PBE predicts that HgInAs2 (I-42d, #122) has a formation energy of 0.05 eV atom⁻¹. HSE06+D3 gives In2GaAs3 (I-4m2, #119) a calculated minimum direct band gap of 0.76 eV, a density ρ of 5.69 g cm⁻³ and a formation energy ΔEcp relative to the most competing phases of 21 meV atom⁻¹. r2SCAN+rVV10 predicts that Mg2PdAg (P4/mmm, #123) has a calculated energy band gap of 0.00 eV. PBE gives the H–Si–Si–OH dimer with S inserted into the dimer bond a ΔE(strain + steric) of 0.08 eV per dimer and an ionization energy EI of 4.77 eV. r²SCAN gives a (021) slab of Pd4P (Cmmm, #65) a surface energy σ of 1.41 J m⁻². band alignment in G0W0 (on r2SCAN's bands) predicts that a (100) slab of BiO2 (C2/c, #15) has a G0W0 ionization potential of 6.46 eV and an EA (G0W0, most stable surface) of 3.94 eV. HSE (33% exact exchange) with charged-cell correction gives GaP, doped with 10^19.85 cm⁻³ Zn, grown at 1000 °C with anion share 0.72 an acceptor binding energy of 0.0474 eV. TASK predicts that Li2PtCl6 (P-31m) has a calculated TASK lowest direct band gap minus fundamental band gap of 0.03 eV.